Calculated properties

rev-vdW-DF2 predicts that the reaction AlH3(N(CH3)3)* → AlH2(N(CH3)3)* + H* on Al-terminated θ-CuAl2(001) precovered with 1.1 iPr-amd per nm² (1.83 nm² cell, iPr-amd: N,N'-diisopropylacetamidinate) (remark: the saddle is mainly another motion than the bond's breaking) has a length of the breaking Al-H bond in the transition state of 2.89 angstrom, an abs(ν_imag) at the TS, rigid slab of 290 1/cm, a net atomic Bader charges summed over the adsorbate in the transition state of -1.13 e and a ZPE(TS) − ZPE(reactant state) of -0.09 eV.

rev-vdW-DF2 predicts that the reaction AlH(CH3)2* → Al(CH3)2* + H* on Al-terminated Al3Ti(110) precovered with 17.1 Al per nm² (1.4 nm² cell) has a length of the breaking Al-H bond in the transition state of 2.59 angstrom, an abs(ν_imag) at the TS, rigid slab of 178 1/cm, a net atomic Bader charges summed over the adsorbate in the transition state of -0.59 e and a ZPE(TS) − ZPE(reactant state) of -0.05 eV.